{"compound": "ScWB4", "space_group": "Pbam", "method": "r²SCAN", "enthalpy of formation [eV atom⁻¹]": -0.61}
{"compound": "C1 Cl1 La2", "space_group": "R-3m", "system": "(10-17) slab", "method": "r²SCAN", "surface energy per unit area [J/m2]": 0.69}
{"compound": "O6 Ti2 W1", "space_group": "P-31m", "system": "neutral vacant titanium site (Va_Ti)", "method": "r2SCAN with the RPA's correction", "formation energy of a neutral Ti vacancy including the random phase approximation correction [eV]": 3.14}
{"compound": "AlPO4", "space_group": "P21", "method": "LDA", "crystal density [g/cc]": 2.25, "decomposition energy ΔE_d (compound minus competing phases) [meV atom⁻¹]": 15, "measured": "AlPO4 (phase not stated): density 2.6 g/cm³ (298 K)"}
{"compound": "N4 Ti3 Zr1", "space_group": "R-3m", "method": "r²SCAN", "enthalpy of formation [eV atom⁻¹]": -1.90}
{"compound": "Cs2AgBiCl6 double perovskite", "space_group": "Fm-3m", "system": "(110) surface", "method": "the study of adsorption in HSE06+D4 (starting from r2SCAN+rVV10's structures)", "HSE06-D4 adsorption energy of CO [eV]": -0.362}
{"compound": "MgZn2Te3", "space_group": "Cc", "method": "r2SCAN+rVV10", "vertical energy gap from the conduction band edge to the next band up [eV]": 0.44, "minimum energy spacing between the highest and second-highest valence bands near the band edge [eV]": 0.00, "minimum eigenvalue of the hole effective-mass tensor [m0]": 0.49, "m_h* along the heaviest direction [m0]": 0.74, "splitting between the spin-up and spin-down valence band maxima [eV]": 0.00, "splitting between the top two valence bands at the VBM [eV]": 0.02}
{"compound": "Ge2 O6 Ti1", "space_group": "C2/c", "method": "r²SCAN", "compression modulus [GPa]": 95}
{"compound": "Al1 As1 Ga2 Te3", "space_group": "Cm", "method": "r²SCAN", "shear modulus μ [GPa]": 26, "modulus of elasticity [GPa]": 64}
{"compound": "Sb1 Sn2 Te4", "space_group": "C2/m", "method": "r2SCAN+rVV10", "enthalpy of formation [eV atom⁻¹]": -0.16}
{"compound": "La1 N24 V47", "space_group": "Cm", "method": "r²SCAN", "shear modulus μ [GPa]": 137, "modulus of elasticity [GPa]": 352}
{"compound": "orthorhombic LaInO3", "space_group": "Pnma", "system": "(100) surface", "method": "band alignment in G0W0 (on r2SCAN's bands)", "remark": "about 0.4 eV more on a face of like energy", "G0W0 driving force for photocatalytic hydrogen evolution at pH 7 [eV]": 1.60}